First-principles data

Crystal, Case, Theory, Remark, Quadrupole coupling C_Q of ²H [MHz], Field-gradient asymmetry η
amorphous InGaZnO4 (cooled at 3 K/ps), "H atom (neighbours Ga at 1.67 Å (which has 3 O), Zn at 1.97 Å (3 O), In at 2.27 Å (4 O); nearest O at 2.70 and 2.80 Å) at an O vacancy holding two H (charge +2; as one H on metal and a hydroxyl; the missing O was bonded to 2 In, 1 Ga and 1 Zn; nearest metals Ga at 1.9 Å, Zn at 2.1 Å, In at 2.3 Å, In at 2.5 Å and Zn at 3.3 Å)", LAK on r2SCAN geometries, "such values missed their lab check, which had only other elements; a learned potential made the glass", 0.052, 0.35